Calculated properties

| compound | system | functional | remark | result |
|---|---|---|---|---|
| SiGe (F-43m) at a substitutional V doping level of 7.3×10²⁰ cm⁻³ (Ge-site dopant fraction x = 3.12%) | chemically ordered alloy, periodic neutral impurities, r2SCAN lattice of the undoped host, spin-orbit coupling neglected | HSE06 on r²SCAN geometries | not checked against measurements | doping-induced shift of the lowest majority-spin CBM sublevel 0.031 eV; spectral weight of the lowest sublevel of the split conduction band edge (majority spin) 65 %; ΔE on doping (2nd-lowest sublevel of the split CB edge, majority spin) 0.246 eV; majority-spin spectral weight of the second-lowest level of the split bottom of the conduction band 18 %; majority-spin ΔE_CB of the third-lowest split conduction band edge level on doping 0.445 eV; spectral weight of the third-lowest level into which the conduction band edge splits, majority spin 9 % |
| InGaZnO4:W (R3m) at a doping concentration of 4.9×10²⁰ cm⁻³ (4% of In replaced) | Ga, Zn in separate layers, ordered array of neutral dopants, undoped-host r2SCAN cell, site point group 3m, SOC off | LAK on r²SCAN geometries | not checked against measurements; dopant states pin the Fermi level, so the carrier count is an estimate | doping-induced shift of the lowest majority-spin CBM sublevel -0.024 eV; spectral weight of the lowest sublevel of the split conduction band edge (majority spin) 87 %; ΔE on doping (2nd-lowest sublevel of the split CB edge, majority spin) 0.284 eV; majority-spin spectral weight of the second-lowest level of the split bottom of the conduction band 12 % |
| InSb (F-43m) with O on 1.56% of the Sb sites (2.3×10²⁰ cm⁻³) | periodic array of neutral dopants, at the undoped r2SCAN+rVV10 lattice, no spin-orbit coupling | LAK on r²SCAN geometries | not checked against measurements; the conduction band edge is ill-defined | energy of the lowest split conduction-band-edge level in the doped crystal relative to the undoped edge -0.709 eV; spectral weight of the lowest sublevel of the split CBM 33 %; energy of the second-lowest split conduction-band-edge level in the doped crystal relative to the undoped edge 0.244 eV; spectral weight of the second-lowest sublevel of the split CBM 61 % |
| diamond (Fd-3m) with Sb_C defects at a concentration of 1.4×10²¹ cm⁻³ (site fraction 0.781%) | neutral dopants in a periodic supercell, undoped r2SCAN lattice parameters, without SOC | r2SCAN | not checked against measurements | energy of the lowest split conduction-band-edge level in the doped crystal relative to the undoped edge -0.182 eV; spectral weight of the lowest sublevel of the split CBM 50 %; energy of the second-lowest split conduction-band-edge level in the doped crystal relative to the undoped edge -0.041 eV; spectral weight of the second-lowest sublevel of the split CBM 46 % |
| heavily Ti-doped Si3Ge (P-4m2) with 6.25% substitution on the Ge sublattice (7.5×10²⁰ cm⁻³) | chemically ordered alloy, periodic neutral impurities, r2SCAN lattice of the undoped host, spin-orbit coupling neglected | HSE06 on r²SCAN geometries | not checked against measurements | energy of the lowest split conduction-band-edge level in the doped crystal relative to the undoped edge -0.079 eV; spectral weight of the lowest sublevel of the split CBM 56 %; energy of the second-lowest split conduction-band-edge level in the doped crystal relative to the undoped edge 0.295 eV; spectral weight of the second-lowest sublevel of the split CBM 31 % |
| Se-doped 4H-SiC (P6₃mc, 3.0×10²¹ cm⁻³, 6.25% of Si sites substituted) | periodic neutral impurity centers of C_1h symmetry, pseudo-cubic site with a first shell of 4 C, pristine r2SCAN lattice vectors, non-SOC calculation | LAK on r²SCAN geometries | not checked against measurements; another form is close in energy, and other methods may prefer it; the conduction band edge is ill-defined | energy of the lowest split conduction-band-edge level in the doped crystal relative to the undoped edge -0.364 eV; spectral weight of the lowest sublevel of the split CBM 40 %; energy of the second-lowest split conduction-band-edge level in the doped crystal relative to the undoped edge -0.023 eV; spectral weight of the second-lowest sublevel of the split CBM 25 %; energy shift upon doping of the third-lowest level of the split conduction band minimum 0.178 eV; spectral weight of the third-lowest level into which the conduction band edge splits 13 % |
| 3C-SiC (F-43m) containing 1.5×10²¹ cm⁻³ of substitutional S_C (3.12% of the C sublattice) | neutral dopants in a periodic supercell, undoped r2SCAN lattice parameters, without SOC | r2SCAN | not checked against measurements | energy of the lowest split conduction-band-edge level in the doped crystal relative to the undoped edge -0.530 eV; spectral weight of the lowest sublevel of the split CBM 33 %; energy of the second-lowest split conduction-band-edge level in the doped crystal relative to the undoped edge -0.010 eV; spectral weight of the second-lowest sublevel of the split CBM 66 % |
| GaP (F-43m) at a substitutional Ge doping level of 3.9×10²⁰ cm⁻³ (Ga-site dopant fraction x = 1.56%) | neutral dopants in a periodic supercell, undoped r2SCAN lattice parameters, without SOC | LAK on r²SCAN geometries | not checked against measurements; its carriers are neither clearly free nor bound; the conduction band edge is ill-defined | doping-induced energy shift of the lowest sublevel of the split minority-spin conduction band minimum -0.098 eV; spectral weight of the lowest level of the split conduction band edge (minority spin) 58 %; energy of the second-lowest minority-spin CBM-derived level relative to the undoped CBM 0.048 eV; share of the conduction-band-edge spectral weight in its second-lowest split component (minority spin) 37 % |
| 2H-MoSe2 (P63/mmc) with Cl on 1% of the Se sites (3.2×10²⁰ cm⁻³) | bulk layered crystal, periodic array of neutral dopants, at the undoped r2SCAN+rVV10 lattice, site symmetry 3m, no spin-orbit coupling | r²SCAN on r²SCAN+rVV10 geometries | not checked against measurements; another form is close in energy, and other methods may prefer it | doping-induced shift of the lowest majority-spin CBM sublevel -0.059 eV; spectral weight of the lowest sublevel of the split conduction band edge (majority spin) 66 %; ΔE on doping (2nd-lowest sublevel of the split CB edge, majority spin) 0.017 eV; majority-spin spectral weight of the second-lowest level of the split bottom of the conduction band 28 % |
| InSb (F-43m) at a substitutional Se doping level of 4.5×10²⁰ cm⁻³ (Sb-site dopant fraction x = 3.12%) | periodically repeated neutral impurity, at the pure host's r2SCAN+rVV10 lattice constants, SOC not included | LAK on r²SCAN geometries | not checked against measurements | energy of the lowest split conduction-band-edge level in the doped crystal relative to the undoped edge -0.180 eV; spectral weight of the lowest sublevel of the split CBM 87 %; energy of the second-lowest split conduction-band-edge level in the doped crystal relative to the undoped edge 0.426 eV; spectral weight of the second-lowest sublevel of the split CBM 9 % |
| Zr-doped cubic SrTiO3 (Pm-3m) with 6.25% of the Ti sites substituted (1.0×10²¹ cm⁻³) | neutral dopants in a periodic supercell, undoped r2SCAN lattice parameters, without SOC | r2SCAN | not checked against measurements; forms that distort the whole host were lower | energy of the lowest split conduction-band-edge level in the doped crystal relative to the undoped edge 0.039 eV; spectral weight of the lowest sublevel of the split CBM 88 %; energy of the second-lowest split conduction-band-edge level in the doped crystal relative to the undoped edge 0.261 eV; spectral weight of the second-lowest sublevel of the split CBM 11 % |
| 4H-SiC (space group P6₃mc) with 1.56% of the C atoms replaced by Cd (7.6×10²⁰ cm⁻³) | periodically repeated neutral dopants, h site coordinated by 4 Si, r2SCAN lattice constants of the pristine host, site symmetry 3m, no SOC | TASK on r²SCAN geometries | not checked against measurements | doping-induced energy shift of the lowest sublevel of the split minority-spin conduction band minimum -1.230 eV; spectral weight of the lowest level of the split conduction band edge (minority spin) 8 %; energy of the second-lowest minority-spin CBM-derived level relative to the undoped CBM 0.004 eV; share of the conduction-band-edge spectral weight in its second-lowest split component (minority spin) 20 %; doping-induced shift of the third-lowest level into which the conduction band edge splits, minority spin 0.089 eV; third-lowest split CB-edge level spectral weight, minority spin 63 % |
| 2H-WS2:Sb (P63/mmc, 6.25% S-site substitution, [Sb] = 2.3×10²¹ cm⁻³) | non-SOC calculation, bulk layered phase, ordered array of charge-neutral dopants, undoped lattice constants from r2SCAN+rVV10 | TASK on r²SCAN+rVV10 geometries | not checked against measurements; its carriers are neither clearly free nor bound | doping-induced energy shift of the lowest sublevel of the split minority-spin conduction band minimum -0.020 eV; spectral weight of the lowest level of the split conduction band edge (minority spin) 50 %; energy of the second-lowest minority-spin CBM-derived level relative to the undoped CBM 0.027 eV; share of the conduction-band-edge spectral weight in its second-lowest split component (minority spin) 22 %; doping-induced shift of the third-lowest level into which the conduction band edge splits, minority spin 0.089 eV; third-lowest split CB-edge level spectral weight, minority spin 18 % |